CuPt intermetallic in Pmma
functional: WC
remark: doubtful: it includes the strain energy of another functional's geometry
heat of formation: -0.08 eV per atom

Sn$_2$Si$_3$C$_3$ in Pm
functional: MS-B86bl
heat of formation: 0.35 eV per atom

VHf$_2$WC$_4$ (vanadium hafnium tungsten carbide) in Pmmm
functional: DFT (PBEsol)
heat of formation: -0.52 eV per atom

YAlCO in P6$_3$mc
functional: r2SCAN meta-GGA
heat of formation: -1.88 eV per atom

HfPtGe in Pnma
functional: r2SCAN meta-GGA
heat of formation: -0.96 eV per atom

Hf$_2$WS$_3$Se$_3$ in P3m1
functional: rVV10
heat of formation: -1.04 eV per atom

Ti$_2$GaC (titanium gallium carbide) in R3m
functional: LAK
remark: doubtful: it includes the strain energy of another functional's geometry
heat of formation: -0.77 eV per atom

Hf$_3$ZrTi$_2$Au$_3$Cu$_3$ in Cmm2
functional: vdW-DF-cx
remark: doubtful: it includes the strain energy of another functional's geometry
heat of formation: -0.34 eV per atom

Hg$_2$PtCu$_3$ intermetallic in P$\bar{3}$m1
functional: DFT-LDA
remark: doubtful: it includes the strain energy of another functional's geometry
heat of formation: 0.02 eV per atom

ordered Ga$_{0.25}$Al$_{0.75}$As$_{0.5}$Sb$_{0.5}$ in P3m1
functional: PBEsol+D3(BJ)
heat of formation: -0.15 eV per atom

HfTi$_2$AlB (hafnium titanium aluminum boride) in P4/mmm
functional: HSE06 hybrid DFT
heat of formation: -0.44 eV per atom

Sc$_2$O$_2$Se in P$\bar{3}$m1
functional: SevenNet-0 (machine-learned potential)
heat of formation: -2.97 eV per atom

In$_3$GaAl$_2$P$_6$ (indium gallium aluminum phosphide) in Pmm2
functional: PET-OMAD-S (machine-learned potential)
heat of formation: -0.34 eV per atom

MgPt$_2$Ga intermetallic in P4/mmm
functional: HSE06 hybrid DFT
heat of formation: -0.92 eV per atom

ordered Cd$_{0.4}$Zn$_{0.6}$O in R3m
functional: SevenNet-0 (machine-learned potential)
heat of formation: -1.25 eV per atom

Ca$_2$MgPAs in Cmc2$_1$
functional: PET-OMat-S (machine-learned potential)
heat of formation: -1.07 eV per atom